First-principles data

formula, symmetry, system, theory, result
Cu4TeSe5, Pmmn, -, r2SCAN meta-GGA, mean density of states in a window of roughly ±0.4 eV centred on EF 0.577 states/eV per atom
In2ScS4, Imma, "Sn at the In position (4-fold site), substituted fraction x = 1/8", HSE06 hybrid DFT, mean density of states in a window of roughly ±0.4 eV centred on EF 0.196 states/eV per atom
SrMg4Ge3, P4/mmm, "neutral Ge vacancy (8-fold site), 32-atom cell", DFT (PBEsol), mean density of states in a window of roughly ±0.4 eV centred on EF 0.279 states/eV per atom
Al2WV3C2, P3m1, -, HSE12, mean density of states in a window of roughly ±0.4 eV centred on EF 0.387 states/eV per atom
Ni4Rh3, I4/mmm, -, DFT (PBEsol), mean density of states in a window of roughly ±0.4 eV centred on EF 1.628 states/eV per atom; spin polarisation near the Fermi level -21.98 %; largest single-site spin moment (m_max) 0.675 Bohr magnetons
ZnMg3N, Pm-3m, -, HSE06 hybrid DFT, mean density of states in a window of roughly ±0.4 eV centred on EF 0.258 states/eV per atom; GH 50.49 GPa; E_Hill 123.8 GPa; elastic constant C11 127.7 GPa; elastic constant C12 48.96 GPa; elastic constant C44 59.63 GPa
L12 AlPt3, -, "Mo at the Al position, substituted fraction x = 1/8", OFR2, mean density of states in a window of roughly ±0.4 eV centred on EF 0.551 states/eV per atom
BaScAs, P4/nmm, -, r²SCAN+SOC, mean density of states in a window of roughly ±0.4 eV centred on EF 0.890 states/eV per atom
Ag3Au2, C2/m, "neutral Au vacancy, simulation box of 30 atoms", HSE06 hybrid DFT, mean density of states in a window of roughly ±0.4 eV centred on EF 0.217 states/eV per atom
CuSbSe, P213, "Sn substituting for Sb, 1 in 8", DFT (PBEsol), mean density of states in a window of roughly ±0.4 eV centred on EF 0.406 states/eV per atom
Ni6MgAs3P, P-6m2, -, DFT (PBEsol), mean density of states in a window of roughly ±0.4 eV centred on EF 0.568 states/eV per atom; ΔE_mix vs. P-6m2 MgNi6As4 and P-6m2 MgNi6P4 -12.02 meV/atom
Zn11Yb, I41/amd, -, OFR2, mean density of states in a window of roughly ±0.4 eV centred on EF 0.189 states/eV per atom